Simulation summary

- Ni$_3$N (nickel nitride) in P6$_3$22, no. 182, temperature: 300 K: r²SCAN 3rd-order/2nd-order force ratio in percent for thermal displacements with classical statistics 23, four-phonon percentage of the total scattering rate of heat-carrying phonons 13, 100 × κ$_C$/(κ$_P$ + κ$_C$) 3
- sodalite-type Sr$_4$Al$_6$O$_{12}$Te, electrons: HSE06 with spin–orbit coupling thermopower at 300 K for a doping level of 1e+18 cm⁻³ -369 μV K⁻¹, thermopower at 300 K for a doping level of 1e+19 cm⁻³ -182 μV K⁻¹, thermopower at 300 K for a doping level of 1e+20 cm⁻³ -54 μV K⁻¹
- CuPSe$_4$ in C2/c, no. 15, electrons: HSE06 with spin–orbit coupling thermopower at 900 K for a doping level of 1e+18 cm⁻³ -685 μV K⁻¹, thermopower at 900 K for a doping level of 1e+19 cm⁻³ -540 μV K⁻¹, thermopower at 900 K for a doping level of 1e+20 cm⁻³ -343 μV K⁻¹, thermopower at 900 K for a doping level of 1e+21 cm⁻³ -149 μV K⁻¹
- zircon-type thulium vanadate: r²SCAN ε$_∞$ 4.02, ionic dielectric constant 7.29, index of refraction (n) 2.01, Δn 0.186, electronic zero-frequency reflectivity R(0) 0.112, electronic polarizability volume 9.18 Å³ per formula unit
- Ca3N2 in R-3c: r²SCAN mean longitudinal optical phonon energy 61 meV
- SrCa$_2$N$_2$ in P-3m1, no. 164, electrons: r²SCAN with spin–orbit coupling thermopower at 600 K for a doping level of 1e+18 cm⁻³ -655 μV K⁻¹, thermopower at 600 K for a doping level of 1e+19 cm⁻³ -461 μV K⁻¹, thermopower at 600 K for a doping level of 1e+20 cm⁻³ -288 μV K⁻¹, thermopower at 600 K for a doping level of 1e+21 cm⁻³ -144 μV K⁻¹
- Ti(SeO3)2 in P21/c, electrons: HSE06 with spin–orbit coupling thermopower at 600 K for a doping level of 1e+18 cm⁻³ -751 μV K⁻¹, thermopower at 600 K for a doping level of 1e+19 cm⁻³ -552 μV K⁻¹, thermopower at 600 K for a doping level of 1e+20 cm⁻³ -356 μV K⁻¹, thermopower at 600 K for a doping level of 1e+21 cm⁻³ -168 μV K⁻¹
- Ca$_5$Ge$_2$P$_6$ in Pbam, no. 55: r²SCAN Ca a-axis RMS displacement at 298 K 0.098 Å, root mean square displacement (RMSD) of Ca along the crystallographic b axis at 298 K 0.097 Å, rms displacement of Ca along c at 298 K 0.099 Å, Ge a-axis RMS displacement at 298 K 0.083 Å, root mean square displacement (RMSD) of Ge along the crystallographic b axis at 298 K 0.087 Å, rms displacement of Ge along c at 298 K 0.085 Å